{"formula": "SnTiSi2S8", "sg": "P-42m, #111", "xc": "PBE0", "remark": "doubtful: it includes the strain energy of another functional's geometry", "alloy formation enthalpy from the P-4m2 parent compounds SnSiS4 and TiSiS4 [meV atom⁻¹]": 3.925}
{"formula": "SnTi3Si4S16", "sg": "I-4m2, #119", "xc": "LDA", "remark": "doubtful: the cell and its end members may not have kept one structure", "alloy formation enthalpy from the P-4m2 parent compounds SnSiS4 and TiSiS4 [meV atom⁻¹]": 3.943}